Computed values

crystal	space group	case	theory	average distance from Sc to its 13 nearest neighbors [Å]	average distance from Lu to its 13 nearest neighbors [Å]
LuScNi2Al4	C2/m	2 + 2 superlattice	DFT (r2SCAN)	3.012	3.033